First-principles data

HSE06@PBE gives AlInO<sub>3</sub> in R3c (-0.5% equibiaxial strain in (11-20)) a theoretical band gap E<sub>g</sub> of 4.05 eV.
GW (G0W0 from PBE) gives WO<sub>3</sub> in Pm-3m (+0.5% equibiaxial strain in (001)) a theoretical band gap E<sub>g</sub> of 1.01 eV. Measurements on WO3 (P21/c) find a band gap of 2.8 eV (n-type).
PBE gives GaAl<sub>7</sub>N<sub>4</sub>P<sub>4</sub> in Pm (+1.5% [010]/[001] shear strain) a theoretical band gap E<sub>g</sub> of 0.00 eV.
HSE06@PBE predicts that Li<sub>3</sub>As in P6<sub>3</sub>/mmc has a theoretical band gap E<sub>g</sub> of 1.20 eV.